First-principles data

r2SCAN gives SrRu2O4 (P-1) a mean atomic volume of 13.0 A^3/atom.
r2SCAN+U+rVV10 predicts that O₇TiW₂ (P-1, No. 2) (remark: the magnetic order is undecided) has a maximum local magnetic moment of 0.94 μ_B, a saturation magnetization of 0.21 T and a FM stabilisation energy against the most favourable competing order of 0.0 meV per magnetic atom.